Within PBEsol + Boltzmann transport with a constant mean free path, Li3In2 (space group R-3m) (r2SCAN structure) (remark: the same calculation in r2SCAN missed its lab check) is found to have a single-band carrier concentration at 295 K from the absolute value of the mean R$_{H}$ of 1.79 ×10²² cm⁻³ and a ratio of Hall mobility to mean free path (in nm) at 295 K of 2.05 cm² V⁻¹ s⁻¹.
Within PBEsol + Boltzmann transport with a constant mean free path, Pd$_{3}$Ca$_{2}$Sb$_{4}$ (space group #139) (r²SCAN geometry) (remark: the same calculation in r2SCAN missed its lab check; may not be converged; so anisotropic that a polycrystal's value can lie far from the mean) is found to have a single-band carrier concentration at 295 K from the absolute value of the mean R$_{H}$ of 2.94 ×10²² cm⁻³ and a ratio of Hall mobility to mean free path (in nm) at 295 K of 1.08 cm² V⁻¹ s⁻¹.
Zr$_{5}$Sb$_{3}$Se (space group #193) (r²SCAN geometry) was studied in r2SCAN + Boltzmann transport with a constant mean free path (remark: this method missed its lab check), where its single-band carrier concentration at 295 K from the absolute value of the mean R$_{H}$ equals 3.16 ×10²² cm⁻³ and its ratio of Hall mobility to mean free path (in nm) at 295 K equals 0.989 cm² V⁻¹ s⁻¹.
Within HSE06 + Boltzmann transport with a constant mean free path, Mn5Si3-type pentatitanium trisilicide (r²SCAN geometry) (remark: the same calculation in r2SCAN missed its lab check) is found to have a single-band carrier concentration at 295 K from the absolute value of the mean R$_{H}$ of 2.00 ×10²² cm⁻³ and a ratio of Hall mobility to mean free path (in nm) at 295 K of 1.32 cm² V⁻¹ s⁻¹.